First-principles data

a-SiO2 on a-InGaZnO4 (model 2), O atom (bonded to 1 H at 0.98 Å, 1 Si at 1.67 Å and 1 Zn at 2.13 Å; bonded to the added H; 0.1 Å into the amorphous InGaZnO4 from the interface) at an O vacancy with added H (charge +3; 0.6 Å into the amorphous InGaZnO4 from the interface) in a stack | HSE06 ΔSCF (remark: atoms' shifts narrowly missed their lab check; one small model of the interface; includes a wider rearrangement of the stack; atoms move off their sites; the passivant doesn't stay bonded at the defect) | O 1s binding energy shift with respect to the same atom without the defect: 3.31 eV
baddeleyite-type hafnium(IV) oxide, Sc_Hf-Zr_Hf pair, charge -1, atom: O with 1 Zr at 2.02 Å, 1 Sc at 2.07 Å and 1 Hf at 2.10 Å, 2.0 Å from the defect | HSE06 ΔSCF on r²SCAN geometries (remark: such values missed their lab check) | O 1s XPS chemical shift vs. the equivalent site in the defect-free crystal: -0.57 eV | O 1s core-level binding energy shift relative to the average over O sites in the perfect crystal: -0.83 eV
β-Ga2O3 (C2/m), Pb on Ga's site, charge -1, on the Ga site with 6 O at 1.94 to 2.07 Å, atom: O with 2 Ga at 1.79 Å and 1 Pb at 2.28 Å, 2.3 Å from the defect | PBEsol ΔSCF on r²SCAN geometries (remark: such values missed their lab check) | O 1s XPS chemical shift vs. the equivalent site in the defect-free crystal: -1.18 eV | O 1s core-level binding energy shift relative to the average over O sites in the perfect crystal: -1.07 eV
OH-terminated GaN(0001) with H2O replacing OH on one in four of the top Ga atoms, O atom (in C5HF6O2, which has no bond to the surface; bonded to C; accepting 2 H bonds from O; one of 2 alike) of reacted hexafluoroacetylacetone (enol) (split into C5HF6O2 (with no bond to the surface) and H (on O)), 0.95 nm⁻² coverage | HSE06 ΔSCF on r²SCAN+rVV10 geometries (remark: not checked against measurements; the slab has an unscreened polarization field; the surface is metastable, as it has a lower form; other products may be lower) | shift in O 1s binding energy from O bonded to C in gaseous Hhfac: -2.52 eV
monoclinic zirconium(IV) oxide (P21/c), Hf_Zr-Mg_Zr pair, charge 0, atom: O with 1 O at 1.49 Å, 1 Mg at 2.06 Å and 1 Zr at 2.22 Å, 2.1 Å from the defect | PBEsol ΔSCF on r²SCAN geometries (remark: such values missed their lab check) | O 1s XPS chemical shift vs. the equivalent site in the defect-free crystal: 2.01 eV | O 1s core-level binding energy shift relative to the average over O sites in the perfect crystal: 1.79 eV
nitrided SiO2 film on a 4H-SiC(11-20) substrate, O atom (bonded to 2 Si at 1.60 to 1.62 Å with an angle of 123°; 5.4 Å from the defect's centre; 3.3 Å into the amorphous SiO2 from the other interface) at interstitial H (charge -1; 3.5 Å into the amorphous SiO2 from the interface) in a stack | r²SCAN ΔSCF on HSE06 geometries (remark: atoms' shifts narrowly missed their lab check; one small model of the interface) | ΔBE(O 1s) vs. the interior mean of defect-free amorphous SiO2: -0.71 eV
clean TiN(100) slab, O atom (in C11H10Co2O5; bonded to C, and to Ti of the surface; O-C 1.19 Å, O-surface Ti 2.28 Å; one of 3 alike) of the adsorbed product of the step CCTBA → CO* + C11H10Co2O5* (CCTBA dissociates at its Co-C bond), 0.86 nm⁻² coverage | PBEsol ΔSCF on r²SCAN+rVV10 geometries (remark: not checked against measurements; the product may have lower forms) | ΔEB(O 1s) + Φ(adsorbate-free surface), relative to gaseous Co2(CO)6(HC≡CtBu), O bonded to C: -3.69 eV
amorphous HfO2 on amorphous In2O3, O atom (bonded to 1 H at 1.03 Å and 3 In at 2.15 to 2.22 Å; bonded to the added H; 5.0 Å into the amorphous In2O3 from the interface) at N on O's site with added H (charge +6; 4.6 Å into the amorphous In2O3 from the interface) in a stack | PBEsol ΔSCF on HSE06 geometries (remark: atoms' shifts narrowly missed their lab check; one small model of the interface; includes a wider rearrangement of the stack; an unsure alignment; atoms move off their sites) | O 1s binding energy shift with respect to the same atom without the defect: 1.49 eV | initial-state contribution to the O 1s core-level shift relative to the same atom without the defect: 0.97 eV | screening part of the defect-induced O 1s core-level shift (same atom, with vs. without the defect): 0.52 eV
amorphous oxide of In and Ga in the atomic ratio 1:5, O atom (neighbours Ga at 1.83 Å (which has 5 O), Ga at 2.00 Å (5 O), In at 2.08 Å (6 O); 2.41 Å from the defect) at interstitial H (charge -1; as H on metal; nearest metals Ga at 1.5 Å, Ga at 2.7 Å, Ga at 2.8 Å, Ga at 2.9 Å and Ga at 3.1 Å) | r²SCAN ΔSCF (remark: not checked against measurements; a learned potential made the glass; usually not the lowest form at this charge; without the cell's charged background, about 0.2 eV higher per unit of positive charge) | O 1s chemical shift in binding energy, referenced to the average of all O sites in the defect-free film: -0.15 eV
hydroxylated hexagonal La2O3(0001) surface at a coverage of 10.0 OH nm⁻², surface O atom (bonded to H and 2 La, and to Zr of the adsorbate; donating an H bond to O; level with the adsorbate-free surface's top heavy atom; one of 2 alike) beside the adsorbed product of the step O-H* + ZrCl4 → O-ZrCl3* + HCl, 0.83 nm⁻² coverage | r²SCAN ΔSCF on r²SCAN+rVV10 geometries (remark: its lab check passed, but had no case like this; one of several forms of this termination; the surface is metastable, as it has a lower form; the substrate's O line converged slowly; the product may have lower forms; a little less sure, as it converged slowly) | O 1s CLS relative to the substrate component: 2.57 eV | final-state (screening) contribution to the O 1s binding energy shift from the substrate line: 1.13 eV
α-cristobalite SiO2(101) with 2.4 OSiMe3 and 2.4 OH per nm², O atom (in a molecule with no bond to the surface; bonded to C; accepting an H bond from O) of intact adsorbed CF3COOH, coverage 0.61 per nm² | HSE06 ΔSCF on r²SCAN+rVV10 geometries (remark: not checked against measurements; one of several forms of this termination; at best metastable, as a reacted form is lower) | EB(O 1s) − EB(O 1s, O bonded to C in CF3COOH gas): -1.53 eV
amorphous oxide of Ga and Zn in the atomic ratio 2:1, O atom (neighbours Ga at 1.83 Å (which has 4 O), Ga at 1.85 Å (4 O), Zn at 1.96 Å (4 O)), quenched sample no. 8, free of defects | HSE06 ΔSCF on r²SCAN geometries (remark: not checked against measurements; a learned potential made the glass) | O 1s chemical shift in binding energy, referenced to the average of all O sites in the defect-free film: 0.13 eV
clean In0.5Ga0.5As(110) slab, O atom (bonded to H and C, and to Ga of the surface) of intact adsorbed MeOH, 0.69 nm⁻² coverage | HSE06 ΔSCF on r²SCAN+rVV10 geometries (remark: not checked against measurements; the alloy is an ordered stand-in) | ΔBE(O 1s) vs. O bonded to H and C in MeOH(g): -0.75 eV
In-Ga-Zn oxide (amorphous, 2:1:3 metal atomic ratio), O atom (neighbours Ga at 1.81 Å (which has 4 O), Zn at 2.01 Å (4 O), Zn at 2.09 Å (4 O), Zn at 2.13 Å (5 O)), quenched sample no. 5, free of defects | HSE06 ΔSCF on r²SCAN geometries (remark: not checked against measurements; a learned potential made the glass) | O 1s chemical shift in binding energy, referenced to the average of all O sites in the defect-free film: 0.17 eV
In-Ga-Zn oxide (amorphous, 10:1:1 metal atomic ratio), O atom (neighbours In at 2.06 Å (which has 5 O), In at 2.11 Å (5 O), In at 2.15 Å (5 O)), quenched sample no. 5, free of defects | LAK ΔSCF on r²SCAN geometries (remark: not checked against measurements; a learned potential made the glass) | O 1s chemical shift in binding energy, referenced to the average of all O sites in the defect-free film: -0.54 eV
Hf0.5Zr0.5O2/SiO2 (IL)/Si(001), O atom (bonded to 1 Si at 1.61 Å and 1 Zr at 1.98 Å with an angle of 145°; 4.9 Å from the defect's centre; 0.4 Å into the amorphous SiO2 from the SiO2/Hf0.5Zr0.5O2 interface nearest the channel's lower face) at interstitial H (charge -1; 2.2 Å into the amorphous SiO2 from the SiO2/Hf0.5Zr0.5O2 interface nearest the channel's lower face) in a stack | r²SCAN ΔSCF on HSE06 geometries (remark: atoms' shifts narrowly missed their lab check; one small model of the interface) | ΔEB(O 1s) relative to the average inside the defect-free amorphous SiO2 on the upper channel surface: -1.63 eV
amorphous oxide of In and Ga in the atomic ratio 2:1, O atom (neighbours Ga at 1.85 Å (which has 4 O), In at 2.08 Å (4 O), In at 2.16 Å (6 O)), quenched sample no. 6, free of defects | LAK ΔSCF on r²SCAN geometries (remark: not checked against measurements; a learned potential made the glass) | O 1s chemical shift in binding energy, referenced to the average of all O sites in the defect-free film: 0.24 eV
amorphous In-Zn oxide (In:Zn = 1:1), O atom (neighbours Zn at 1.90 Å (which has 4 O), Zn at 1.96 Å (3 O), In at 2.05 Å (6 O), Zn at 2.29 Å (4 O); 2.52 Å from the defect) at an O vacancy with one H 2.3 Å away (charge -1; as H on metal; the missing O was bonded to 1 In and 3 Zn; the metals nearest to the vacant site are In at 1.9 Å, Zn at 2.0 Å, Zn at 2.2 Å, Zn at 2.2 Å and In at 3.0 Å) | r²SCAN ΔSCF (remark: not checked against measurements; a learned potential made the glass; it may ionize in a larger cell; metals trap two of the electrons, and in HSE06 such forms are almost never as stable as charge +1; without the cell's charged background, about 0.2 eV higher per unit of positive charge) | O 1s chemical shift in binding energy, referenced to the average of all O sites in the defect-free film: -0.25 eV
GeO2 on Ge(001), O atom (bonded to 2 Ge at 1.73 to 1.80 Å with an angle of 140°; 3.7 Å from the defect's centre; 1.8 Å into the amorphous GeO2 from the interface) at a Ge dangling bond (backed by three Ge) (charge -1; 0.6 Å into the Ge from the interface) in a stack | PBEsol ΔSCF on HSE06 geometries (remark: atoms' shifts narrowly missed their lab check; one small model of the interface) | ΔBE(O 1s) vs. the interior mean of defect-free amorphous GeO2: -1.00 eV | initial-state contribution to the O 1s core-level shift relative to the mean line position inside defect-free amorphous GeO2: -0.34 eV | screening contribution to the O 1s binding-energy shift with respect to the average inside the a-GeO2 without the defect: -0.66 eV
tetragonal strontium titanium trioxide (I4/mcm), Al_Ti-H_i pair, charge 0, atom: O with 1 H at 0.97 Å, 1 Al at 1.95 Å, 1 Ti at 2.23 Å and 4 Sr at 2.65 to 3.00 Å, 1.0 Å from the defect | HSE06 ΔSCF on r²SCAN geometries (remark: such values missed their lab check) | O 1s XPS chemical shift vs. the equivalent site in the defect-free crystal: 2.19 eV | O 1s core-level binding energy shift relative to the average over O sites in the perfect crystal: 2.20 eV
m-HfO2(010) between Mo(110) electrodes, O atom (bonded to 3 Hf at 2.06 to 2.08 Å; 2.5 Å from the defect's centre; 3.5 Å into the monoclinic HfO2(010) from the electrode's outer plane) at an O vacancy (4.0 Å into the monoclinic HfO2(010) from the electrode's outer plane) in a stack | LAK ΔSCF on r²SCAN geometries (remark: atoms' shifts narrowly missed their lab check; one small model of the interface) | O 1s binding energy shift with respect to the same atom without the defect: -0.09 eV
ordered Hf0.5Zr0.5O2 (Pc), Mg_Hf-Y_Zr pair, polar orthorhombic phase, Hf and Zr in alternate (001) planes, charge -1, atom: O with 1 O at 1.50 Å, 1 Mg at 2.22 Å, 1 Y at 2.29 Å and 1 Zr at 2.34 Å, 2.2 Å from the defect | PBEsol ΔSCF on r²SCAN geometries (remark: such values missed their lab check; less sure, as charge may have moved towards the hole) | O 1s XPS chemical shift vs. the equivalent site in the defect-free crystal: 2.13 eV | O 1s core-level binding energy shift relative to the average over O sites in the perfect crystal: 1.90 eV
all-amorphous Al2O3-on-In3GaZn2O8 stack, O atom (bonded to 1 Ga at 1.83 Å, 1 Zn at 1.84 Å and 1 In at 2.16 Å; 3.7 Å from the defect's centre; 1.8 Å into the amorphous In3GaZn2O8 from the interface) at an In vacancy with added H (charge 0; 1.7 Å into the amorphous In3GaZn2O8 from the interface) in a stack | r²SCAN ΔSCF on HSE06 geometries (remark: atoms' shifts narrowly missed their lab check; one small model of the interface) | O 1s binding energy shift with respect to the same atom without the defect: -0.16 eV
In-Ga-Zn oxide (amorphous, 3:2:1 metal atomic ratio), O atom (of those within 4 Å) whose 1s level changes most at an O vacancy holding one H (charge +1) | HSE06 ΔSCF on r²SCAN geometries (remark: not checked against measurements; a learned potential made the glass; without the cell's charged background, about 0.2 eV higher per unit of positive charge; some sites include a lasting rearrangement of the glass) | mean core-level binding-energy shift ΔEB of O 1s (3 sites bonded to 1 In and 2 Ga, zero at the O average of the defect-free film): -0.27 eV | mean O 1s binding energy of the 3 sites bound to 1 In, 2 Ga and 1 Zn minus that of all O atoms in the defect-free film: 0.97 eV